transition-state theory on HSE06-D3(BJ)//r2SCAN+rVV10 run on amorphous HfO2 with 6.7×10¹⁴ OH/cm², reaction O-H* + GaMe3 → O-GaMe2* + CH4 (GaMe3 = trimethylgallium) at a full inhibitor layer of (dimethylamino)trimethylsilane (bound by SiMe3(NMe2) + H* → SiC3H9* + C2H7N; 2.5 per nm²), less one molecule per cell,, 1.19 nm² supercell, gas pressure 10 Pa (remark: not checked against measurements; one patch of a glass that a learned potential made; with estimated vibrations) finished: Arrhenius activation energy of the reaction from the adsorbed state (250 °C) = 0.38 eV, log10 of the rate constant of the reaction from the adsorbed state in s⁻¹ (250 °C) = 9.5, log10 of the reverse rate constant in s⁻¹ (250 °C) = -7.0, Arrhenius activation energy of desorption of the gaseous product (250 °C) = 0.20 eV, log10 of the rate constant of desorption of the gaseous product in s⁻¹ (250 °C) = 10.7, log10 of the reaction probability per collision (250 °C) = -0.1
transition-state theory on rev-vdW-DF2//r2SCAN+rVV10 run on amorphous SiO2 with 4.1×10¹⁴ OH/cm², reaction O-H* + GaCl3 → O-GaCl2* + HCl at a full inhibitor layer of (dimethylamino)trimethylsilane (bound by SiMe3(NMe2) + H* → SiC3H9* + C2H7N; 2.8 per nm²), 1.45 nm² supercell, gas pressure 10 Pa (remark: not checked against measurements; includes a rearrangement of the surface; one patch of a glass that a learned potential made; the slab has a lower form; with estimated vibrations) finished: Arrhenius activation energy of the reaction from the adsorbed state (250 °C) = 0.98 eV, log10 of the rate constant of the reaction from the adsorbed state in s⁻¹ (250 °C) = 3.7, log10 of the reverse rate constant in s⁻¹ (250 °C) = 11.4, log10 of the reaction probability per collision (250 °C) = -9.0
transition-state theory on rev-vdW-DF2//r2SCAN+rVV10 run on bare TiN(100), reaction [C4H9S]* + Ru(acac)2(CO)2 → [C4H9S]Ru(acac)2(CO)* + CO (Ru(acac)2(CO)2 = bis(acetylacetonato)dicarbonylruthenium) at a full inhibitor layer of butanethiol (bound by BuSH → C4H9S* + ½ H2; 5.6 per nm²), less one molecule per cell,, 1.78 nm² cell, gas at 10 Pa (remark: not checked against measurements; a higher saddle may lie on the way; a structure isn't fully relaxed; from a constrained structure, not a true saddle; its electronic state is in doubt; the products lie above the transition state; the reference layer relaxed to a lower form; with estimated vibrations) finished: Arrhenius activation energy of the reaction from the adsorbed state (250 °C) = 3.35 eV, log10 of the rate constant of the reaction from the adsorbed state in s⁻¹ (250 °C) = -22.5
transition-state theory on rev-vdW-DF2//r2SCAN+rVV10 run on bare Cu(111), reaction HfCl4 → HfCl3* + Cl* at a full inhibitor layer of butylsilane (bound by SiH3(nBu) → SiC4H11* + ½ H2; 6.1 per nm²), 1.48 nm² cell, gas at 10 Pa (remark: not checked against measurements; a surface atom is drawn up, over an unknown barrier; from a constrained structure, not a true saddle; with estimated vibrations) finished: Arrhenius activation energy of the reaction from the adsorbed state (250 °C) = 4.87 eV, log10 of the rate constant of the reaction from the adsorbed state in s⁻¹ (250 °C) = -34.2, log10 of the reaction probability per collision (250 °C) = -48.9